Computed values

With r2SCAN+SOC, we obtain for SnPb3C2Ge2 in Pmm2 (-0.8% biaxial strain in the (001) plane) a V/N of 23.9 Å^3/atom.